Simulation summary

SrLi4Se2I2 (space group P4/mmm, #123), neutral selenium vacancy, supercell of 36 atoms by PBEsol → mean radial displacement of the defect's first coordination shell (positive outward) -0.094 Å, maximum atomic displacement in the host lattice 0.218 Å
InGa3S4 (space group P3m1), neutral Ga vacancy (site 2 of 3), 32-atom cell by PBE+D3(BJ) → mean radial displacement of the defect's first coordination shell (positive outward) 0.059 Å, maximum atomic displacement in the host lattice 0.999 Å
zirconium titanium nitride ZrTi2N3 (space group I4/mmm, #139), neutral titanium vacancy, supercell of 30 atoms by r²SCAN → mean radial displacement of the defect's first coordination shell (positive outward) 0.098 Å, maximum atomic displacement in the host lattice 0.169 Å
TaZrCu (space group I4mm), neutral Zr vacancy, 27-atom cell by PBEsol → mean radial displacement of the defect's first coordination shell (positive outward) -0.061 Å, maximum atomic displacement in the host lattice 0.212 Å
manganese rhodium phosphide MnRhP4 (space group P2/m, #10), neutral phosphorus-on-manganese antisite, supercell of 24 atoms by LDA → mean radial displacement of the defect's first coordination shell (positive outward) 0.116 Å, maximum atomic displacement in the host lattice 0.177 Å
Ge3Si (space group P3m1, #156), neutral germanium-on-silicon antisite (site 2 of 2), supercell of 32 atoms by PBEsol → mean radial displacement of the defect's first coordination shell (positive outward) 0.034 Å, maximum atomic displacement in the host lattice 0.041 Å
SnSi4C5 (space group R3m, #160), neutral silicon vacancy (site 2 of 4), supercell of 40 atoms by PBEsol → mean radial displacement of the defect's first coordination shell (positive outward) 0.258 Å, maximum atomic displacement in the host lattice 0.303 Å
Fe-Co-Ni compound Fe7Co6Ni (space group P2/m, #10), neutral cobalt vacancy (site 2 of 3), supercell of 28 atoms by PBE → mean radial displacement of the defect's first coordination shell (positive outward) -0.086 Å, maximum atomic displacement in the host lattice 0.110 Å
cadmium tin oxide Cd2SnO4 (space group Pbam, #55), neutral cadmium vacancy, supercell of 28 atoms by PBE → mean radial displacement of the defect's first coordination shell (positive outward) 0.152 Å, maximum atomic displacement in the host lattice 0.816 Å
MoTiS3Te (space group P3m1, #156), neutral sulfur vacancy (site 1 of 3), supercell of 24 atoms by PBE+D3(BJ) → mean radial displacement of the defect's first coordination shell (positive outward) 0.262 Å, maximum atomic displacement in the host lattice 0.762 Å
tantalum niobium titanium nitride TaNbTiN3 (space group P3, #143), neutral tantalum vacancy, supercell of 36 atoms by PBEsol → mean radial displacement of the defect's first coordination shell (positive outward) 0.090 Å, maximum atomic displacement in the host lattice 0.154 Å
Ge3Si3N8 (space group Pm, #6), neutral germanium vacancy (site 1 of 3), supercell of 28 atoms by LDA → mean radial displacement of the defect's first coordination shell (positive outward) 0.065 Å, maximum atomic displacement in the host lattice 0.121 Å
ZnCd5SSe5 (space group Pm, #6), neutral cadmium vacancy (site 5 of 5), supercell of 24 atoms by PBE → mean radial displacement of the defect's first coordination shell (positive outward) -0.109 Å, maximum atomic displacement in the host lattice 0.174 Å
Sb2SeTe2 (space group P1, #1), neutral selenium vacancy (6-fold site), supercell of 30 atoms by PBE+D3(BJ) → mean radial displacement of the defect's first coordination shell (positive outward) -0.085 Å, maximum atomic displacement in the host lattice 0.390 Å
BiSbTe3 (space group C2/m, #12), neutral tellurium vacancy (next to 6 Sb), supercell of 30 atoms by PBE+D3(BJ) → mean radial displacement of the defect's first coordination shell (positive outward) -0.122 Å, maximum atomic displacement in the host lattice 0.126 Å
HfZrS2Se2 (space group P-3m1), neutral S vacancy, 24-atom cell by r²SCAN+D3(BJ) → mean radial displacement of the defect's first coordination shell (positive outward) 0.082 Å, maximum atomic displacement in the host lattice 0.082 Å